| crystal | space group | theory | maximum spin magnetic moment on a single atom [μ_B] |
|---|---|---|---|
| Co2PCl | P3m1 | GGA-PBEsol | 1.780 |